## Ca6Au5Cu (space group Cmmm), V_Au (q = 0) (site 3 of 3), 36-atom simulation cell
DFT (PBEsol) results
density of states within about 0.4 eV of the Fermi level: 0.632 states/eV per atom

## Sc2SbTe (space group R-3m), neutral Sc vacancy, 28-atom cell
r2SCAN+D3(BJ)-ATM results
density of states within about 0.4 eV of the Fermi level: 0.400 states/eV per atom

## Ta7WC4 (space group Pm), V_Ta (q = 0) (site 3 of 7), 24-atom simulation cell
r2SCAN meta-GGA results
density of states within about 0.4 eV of the Fermi level: 0.352 states/eV per atom

## Hf4MoWPb2 (space group P4/mmm)
DFT (PBEsol) results
density of states within about 0.4 eV of the Fermi level: 0.513 states/eV per atom
energy of mixing from Hf2MoPb and Hf2WPb in the P4/mmm structure: -0.254 meV/atom

## Ba3CaRu2O8Cl (space group P1), dopants far apart
OFR2 results
density of states within about 0.4 eV of the Fermi level: 0.581 states/eV per atom

## LaSnSe (space group I4/mmm)
HSE06 hybrid DFT results
density of states within about 0.4 eV of the Fermi level: 0.378 states/eV per atom

## BaCrS3 (space group P63/mmc)
optB86b-vdW+SOC results
density of states within about 0.4 eV of the Fermi level: 0.616 states/eV per atom
largest spin moment on one atom: 1.805 μB
largest orbital moment on one atom, in size: 0.031 μB

## Sr3Ir4Sn4 (space group I-42m)
MS-PBEl results
density of states within about 0.4 eV of the Fermi level: 0.480 states/eV per atom

## Zr3Mo3N4 (space group R32), Hf_Zr, 1 in every 12 substituted
DFT (PBEsol) results
density of states within about 0.4 eV of the Fermi level: 0.498 states/eV per atom

## CrCo7 (space group Fm-3m)
mBEEF results
density of states within about 0.4 eV of the Fermi level: 0.745 states/eV per atom
spin polarisation near the Fermi level: 11.47 %
largest spin moment on one atom: 2.129 μB

## Mg4La2PtCu (space group Amm2)
OFR2 results
density of states within about 0.4 eV of the Fermi level: 0.585 states/eV per atom

## Mg2Ga5 (space group I4/mmm)
DFT (PBEsol) results
density of states within about 0.4 eV of the Fermi level: 0.267 states/eV per atom

## Hf4Zr2C3N3 (space group Pmm2), neutral Zr vacancy (site 2 of 2), 24-atom cell
r2SCAN+SOC results
density of states within about 0.4 eV of the Fermi level: 0.125 states/eV per atom

## CaMgIn (space group P31m), Ar_i (q = 0), 27-atom simulation cell
HSEsol results
density of states within about 0.4 eV of the Fermi level: 0.403 states/eV per atom

## TaW4N5 (space group Cm), Mo_W (site 1 of 2), 1 in every 12 substituted
optB88-vdW results
density of states within about 0.4 eV of the Fermi level: 0.469 states/eV per atom

## NiCu (space group Pnma)
vdW-DF2 results
density of states within about 0.4 eV of the Fermi level: 1.271 states/eV per atom
spin polarisation near the Fermi level: -2.38 %
largest spin moment on one atom: 0.032 μB